Computed values

Within r²SCAN+rVV10, C<sub>8</sub>H<sub>22</sub>MnSi<sub>2</sub> [P-1] is found to have a bulk/shear modulus ratio of 1.75, a v<sub>l</sub> of 3.92 km/s, a transverse sound velocity of 2.23 km/s, a mean acoustic wave velocity of 2.48 km/s, a Debye temperature of 359 K and a lower limit of lattice thermal conductivity of 1.1 W/mK. Within DFT (r2SCAN), Hf5Mn4Fe [P4/mmm] (remark: metallic, and in good metals electrons carry most of the heat) is found to have a bulk/shear modulus ratio of 1.59, a v<sub>l</sub> of 3.88 km/s, a transverse sound velocity of 2.27 km/s, a mean acoustic wave velocity of 2.51 km/s, a Debye temperature of 292 K and a lower limit of lattice thermal conductivity of 0.71 W/mK. KCdB<sub>3</sub>O<sub>6</sub> [C2/c] was studied in DFT (r2SCAN), where its bulk/shear modulus ratio equals 3.70, its v<sub>l</sub> equals 4.34 km/s, its transverse sound velocity equals 1.93 km/s, its mean acoustic wave velocity equals 2.18 km/s, its Debye temperature equals 276 K and its lower limit of lattice thermal conductivity equals 0.83 W/mK. Within DFT (r2SCAN), Hf3AlC [Cmcm] (remark: metallic, and in good metals electrons carry most of the heat) is found to have a bulk/shear modulus ratio of 1.38, a v<sub>l</sub> of 5.18 km/s, a transverse sound velocity of 3.15 km/s, a mean acoustic wave velocity of 3.48 km/s, a Debye temperature of 400 K and a lower limit of lattice thermal conductivity of 0.96 W/mK. Within r²SCAN+rVV10, La7GeP5 [Cmcm] (remark: metallic, and in good metals electrons carry most of the heat) is found to have a bulk/shear modulus ratio of 1.88, a v<sub>l</sub> of 4.63 km/s, a transverse sound velocity of 2.58 km/s, a mean acoustic wave velocity of 2.88 km/s, a Debye temperature of 279 K and a lower limit of lattice thermal conductivity of 0.58 W/mK. Within DFT (r2SCAN), InTaO<sub>4</sub> [Cmmm] is found to have a bulk/shear modulus ratio of 2.31, a v<sub>l</sub> of 6.24 km/s, a transverse sound velocity of 3.27 km/s, a mean acoustic wave velocity of 3.66 km/s, a Debye temperature of 471 K and a lower limit of lattice thermal conductivity of 1.3 W/mK. AgCd2InSe4 [I-42m] was studied in r²SCAN+rVV10, where its bulk/shear modulus ratio equals 4.03, its v<sub>l</sub> equals 3.56 km/s, its transverse sound velocity equals 1.54 km/s, its mean acoustic wave velocity equals 1.74 km/s, its Debye temperature equals 171 K and its lower limit of lattice thermal conductivity equals 0.40 W/mK. Within DFT (r2SCAN), Ti<sub>4</sub>Cr<sub>2</sub>Ge<sub>5</sub> [Ibam] (remark: metallic, and in good metals electrons carry most of the heat) is found to have a bulk/shear modulus ratio of 1.29, a v<sub>l</sub> of 6.08 km/s, a transverse sound velocity of 3.75 km/s, a mean acoustic wave velocity of 4.14 km/s, a Debye temperature of 498 K and a lower limit of lattice thermal conductivity of 1.2 W/mK. Within DFT (r2SCAN), La<sub>2</sub>Au<sub>7</sub>Al<sub>3</sub> [P2/m] (remark: metallic, and in good metals electrons carry most of the heat) is found to have a bulk/shear modulus ratio of 2.83, a v<sub>l</sub> of 3.74 km/s, a transverse sound velocity of 1.84 km/s, a mean acoustic wave velocity of 2.06 km/s, a Debye temperature of 225 K and a lower limit of lattice thermal conductivity of 0.56 W/mK. Within DFT (r2SCAN), TaCoRuZn [F-43m] is found to have a bulk/shear modulus ratio of 2.11, a v<sub>l</sub> of 5.36 km/s, a transverse sound velocity of 2.89 km/s, a mean acoustic wave velocity of 3.22 km/s, a Debye temperature of 403 K and a lower limit of lattice thermal conductivity of 1.1 W/mK. Gd<sub>2</sub>Ru<sub>2</sub>O<sub>7</sub> [Fd-3m] was studied in DFT (r2SCAN), where its bulk/shear modulus ratio equals 2.24, its v<sub>l</sub> equals 6.49 km/s, its transverse sound velocity equals 3.43 km/s, its mean acoustic wave velocity equals 3.84 km/s, its Debye temperature equals 497 K and its lower limit of lattice thermal conductivity equals 1.4 W/mK. C4H10K2O12P4Zn2 [P-1] was studied in r²SCAN+rVV10, where its bulk/shear modulus ratio equals 1.83, its v<sub>l</sub> equals 5.09 km/s, its transverse sound velocity equals 2.86 km/s, its mean acoustic wave velocity equals 3.19 km/s, its Debye temperature equals 427 K and its lower limit of lattice thermal conductivity equals 1.2 W/mK. FePt<sub>6</sub>Zn<sub>5</sub> [Immm] was studied in DFT (r2SCAN) (remark: metallic, and in good metals electrons carry most of the heat), where its bulk/shear modulus ratio equals 2.75, its v<sub>l</sub> equals 4.42 km/s, its transverse sound velocity equals 2.19 km/s, its mean acoustic wave velocity equals 2.46 km/s, its Debye temperature equals 302 K and its lower limit of lattice thermal conductivity equals 0.84 W/mK. Within DFT (r2SCAN), CuAg<sub>3</sub> [P4/nmm] (remark: metallic, and in good metals electrons carry most of the heat) is found to have a bulk/shear modulus ratio of 3.69, a v<sub>l</sub> of 3.89 km/s, a transverse sound velocity of 1.74 km/s, a mean acoustic wave velocity of 1.96 km/s, a Debye temperature of 232 K and a lower limit of lattice thermal conductivity of 0.65 W/mK. Within DFT (r2SCAN), Sc<sub>4</sub>Cu<sub>3</sub>In [R-3m] (remark: metallic, and in good metals electrons carry most of the heat) is found to have a bulk/shear modulus ratio of 2.34, a v<sub>l</sub> of 5.04 km/s, a transverse sound velocity of 2.63 km/s, a mean acoustic wave velocity of 2.94 km/s, a Debye temperature of 332 K and a lower limit of lattice thermal conductivity of 0.82 W/mK. Within r²SCAN+U+rVV10, CdI2-type TiCl2 [P-3m1] is found to have a bulk/shear modulus ratio of 1.79, a v<sub>l</sub> of 3.63 km/s, a transverse sound velocity of 2.05 km/s, a mean acoustic wave velocity of 2.28 km/s, a Debye temperature of 239 K and a lower limit of lattice thermal conductivity of 0.53 W/mK. Within DFT (r2SCAN), LaRhGeO [P4/nmm] (remark: metallic, and in good metals electrons carry most of the heat) is found to have a bulk/shear modulus ratio of 2.07, a v<sub>l</sub> of 4.56 km/s, a transverse sound velocity of 2.47 km/s, a mean acoustic wave velocity of 2.76 km/s, a Debye temperature of 310 K and a lower limit of lattice thermal conductivity of 0.76 W/mK. NaAuF<sub>4</sub> [I4/mcm] was studied in DFT (r2SCAN), where its bulk/shear modulus ratio equals 1.94, its v<sub>l</sub> equals 3.33 km/s, its transverse sound velocity equals 1.84 km/s, its mean acoustic wave velocity equals 2.05 km/s, its Debye temperature equals 255 K and its lower limit of lattice thermal conductivity equals 0.68 W/mK. Y<sub>4</sub>NiMn<sub>3</sub>O<sub>12</sub> [P-1] was studied in r²SCAN+U, where its bulk/shear modulus ratio equals 2.27, its v<sub>l</sub> equals 7.12 km/s, its transverse sound velocity equals 3.75 km/s, its mean acoustic wave velocity equals 4.19 km/s, its Debye temperature equals 559 K and its lower limit of lattice thermal conductivity equals 1.6 W/mK. HfAgAuIn [F-43m] was studied in DFT (r2SCAN) (remark: metallic, and in good metals electrons carry most of the heat), where its bulk/shear modulus ratio equals 4.84, its v<sub>l</sub> equals 3.61 km/s, its transverse sound velocity equals 1.45 km/s, its mean acoustic wave velocity equals 1.65 km/s, its Debye temperature equals 184 K and its lower limit of lattice thermal conductivity equals 0.51 W/mK. Within r²SCAN+rVV10, Cu2CdSiTe2Se2 [Fmm2] is found to have a bulk/shear modulus ratio of 2.59, a v<sub>l</sub> of 4.06 km/s, a transverse sound velocity of 2.05 km/s, a mean acoustic wave velocity of 2.30 km/s, a Debye temperature of 235 K and a lower limit of lattice thermal conductivity of 0.53 W/mK. AgCd<sub>2</sub>InS<sub>4</sub> [Cm] was studied in r²SCAN+rVV10, where its bulk/shear modulus ratio equals 4.08, its v<sub>l</sub> equals 4.02 km/s, its transverse sound velocity equals 1.73 km/s, its mean acoustic wave velocity equals 1.95 km/s, its Debye temperature equals 200 K and its lower limit of lattice thermal conductivity equals 0.49 W/mK. Ge<sub>7</sub>Si<sub>25</sub> [P1] was studied in DFT (r2SCAN), where its bulk/shear modulus ratio equals 1.38, its v<sub>l</sub> equals 7.70 km/s, its transverse sound velocity equals 4.67 km/s, its mean acoustic wave velocity equals 5.16 km/s, its Debye temperature equals 560 K and its lower limit of lattice thermal conductivity equals 1.3 W/mK. Co<sub>3</sub>Ni<sub>2</sub>Pt<sub>3</sub> [Immm] was studied in DFT (r2SCAN) (remark: metallic, and in good metals electrons carry most of the heat), where its bulk/shear modulus ratio equals 2.27, its v<sub>l</sub> equals 4.88 km/s, its transverse sound velocity equals 2.57 km/s, its mean acoustic wave velocity equals 2.87 km/s, its Debye temperature equals 366 K and its lower limit of lattice thermal conductivity equals 1.0 W/mK.